Simulation summary

Q: What does rev-vdW-DF2 give for the reaction Rh(EtCp)(cod)* → Rh(EtCp)* + cod* on Rh(211) (cod: 1,5-cyclooctadiene) (remark: this method missed its lab check; an adsorbate's ring lies on the surface, and has nearly left its metal; the barrier may be far too high, as the path may not begin at the reactant's lowest pose; DFT didn't follow the whole path)?
A: The E_TS − E_IS, with the adsorbed reactant as initial state is 0.43 eV.

Q: What does rev-vdW-DF2 give for the reaction Cu(dmap)2* → Cu(dmap)* + dmap* on Al-terminated θ-CuAl2(001) precovered with 5.5 C2H5 per nm² (1.83 nm² cell, dmap: 1-dimethylamino-2-propoxide) (remark: this method missed its lab check on clean surfaces' barriers; the surface itself rearranges; the layer rearranges into a higher form than its reference, and a lower one may exist; an adsorbed state may be short-lived; it may split as it lands)?
A: The E_TS − E_IS, with the adsorbed reactant as initial state is 0.54 eV.

Task: estimate the r2SCAN+rVV10//rev-vdW-DF2 result for the reaction CH3OH* → CH3* + OH* on Ir(111) precovered with 1.9 (MeCp) per nm² (periodic surface cell of 1.61 square nanometres) (remark: the same calculation in rev-vdW-DF2 missed its lab check on clean surfaces' barriers).
Answer: E_TS − E_IS, with the adsorbed reactant as initial state 1.95 eV, activation energy of the reverse reaction from the separately adsorbed products 2.38 eV and TS energy vs. gas-phase reactant 1.34 eV

Q: What does r2SCAN+rVV10//rev-vdW-DF2 give for SiHN(CH3)2(ads) → N(CH3)2(ads) + SiH(ads) on mixed-terminated (Co/Si) CoSi2(110) (remark: the same calculation in rev-vdW-DF2 missed its lab check)?
A: The E_TS − E_IS, with the adsorbed reactant as initial state is 0.56 eV.

Q: What does RPBE//rev-vdW-DF2 give for MoOF4(ads) → MoF4(ads) + O(ads) on Mo(110) at a CH3 precoverage of 7.1 nm⁻² (periodic surface cell of 1.12 square nanometres) (remark: the layer rearranges into a higher form than its reference, and a lower one may exist; the reactant is unbound in this method, so this means little)?
A: The E_TS − E_IS, with the adsorbed reactant as initial state is 0.36 eV.

Q: What does rev-vdW-DF2 give for the reaction Ru(MeCp)2* → Ru(cyclo[C(CH2)CHCHCHCH])(MeCp)* + H* on Ru(0001) precovered with 1.3 (MeCp) per nm² (periodic surface cell of 1.59 square nanometres) (remark: this method missed its lab check on clean surfaces' barriers)?
A: The E_TS − E_IS, with the adsorbed reactant as initial state is 0.63 eV and the ΔE_a,app (covered − clean), with gas-phase reference states is 0.50 eV.